Simulation summary

Formula & Space group & Method & Result \\
\hline
Sr$_{3}$Mg$_{2}$Cu$_{2}$As$_{4}$ (strontium magnesium copper arsenide) & P$\bar{3}$m1, No. 164 & r2SCAN & lowest optical phonon frequency at Γ (imaginary shown as negative) 55.71 1/cm \\
LiAlF$_{4}$ (lithium aluminum tetrafluoride) & Cmmm, No. 65 & HSE12 & calculated E$_{gap}$ 10.8 eV \\
ZrMoSi$_{6}$ (zirconium molybdenum silicide) & P4/mmm, No. 123 & BEEF-vdW & electronic DOS in a window of about ±0.2 eV centered on the Fermi energy 0.609 states/eV per atom; spin polarization P close to the Fermi level -6.13 %; maximum spin magnetic moment on a single atom 0.385 μ_B \\
Cs$_{2}$PbZn$_{2}$Se$_{3}$S & Cm, No. 8 & PBEsol & hole conductivity effective mass (directional harmonic mean) 0.988 mₑ; G$_{Hill}$ 16.11 GPa; polycrystalline Young's modulus (Hill) 40.22 GPa; ν$_{VRH}$ 0.249; polycrystalline longitudinal elastic wave velocity v$_{l}$ 2.942 km/s \\